Simulation summary

Nb6TaTi8 [R-3] | DFT-r2SCAN | mean Bader atomic volume of titanium: 14.1 Å^3 | mean Bader atomic volume of tantalum: 23.1 Å^3 | mean Bader atomic volume of niobium: 21.9 Å^3
Cu4Ho3Sn4 [C2/m] | DFT-r2SCAN | CIE L*: 75 | color coordinate a*: -2 | b* value: -2 | CIELAB chroma C*: 2
Ag3BaLa [Cmcm] | DFT-r2SCAN | plasma frequency: 2.57 eV | rms Fermi velocity ⟨v_F²⟩^(1/2): 3.43 ×10⁵ m/s | resistivity–mean free path product (ρλ): 28.8 ×10⁻¹⁶ Ω m² | minimum unscreened plasma frequency: 1.86 eV | maximum plasma energy ħω_p: 3.17 eV | figure of merit ρλ along the optimal transport axis: 19.8 ×10⁻¹⁶ Ω m²
orthorhombic perovskite NiO3Tm | r2SCAN+U (remark: 4f levels left out) | total moment (4f moments not included): 1 μB per formula unit | magnetization excluding 4f moments: 0.23 T | Fermi-level spin polarization in percent (4f moments excluded): 100
Pd6Sb3Sr2 [P-62m] | DFT-r2SCAN | G: 26.6 GPa | Young's modulus: 72.0 GPa | lateral contraction ratio ν: 0.35 | crystal density: 8.07 g/cm³ | bulk modulus (K): 82.6 GPa | universal elastic anisotropy index: 0.27
ClHg2NaO2 [P6_222] | DFT-r2SCAN | valence-band separation Ev1 − Ev2: 0.00 eV
Mg3Cu2Zn7 [R-3m] | DFT-r2SCAN | elastic stiffness constant C11: 155 GPa | elastic stiffness constant C12: 52.9 GPa | elastic stiffness constant C13: 44.3 GPa | elastic stiffness constant C33: 178 GPa | elastic stiffness constant C44: 52.7 GPa | elastic stiffness constant C14: 6.5 GPa
Ag2NiPt3 [P-3m1] | DFT-r2SCAN | elastic stiffness constant C11: 319 GPa | elastic stiffness constant C12: 141 GPa | elastic stiffness constant C13: 123 GPa | elastic stiffness constant C33: 280 GPa | elastic stiffness constant C44: 38.9 GPa | elastic stiffness constant C14: -16.6 GPa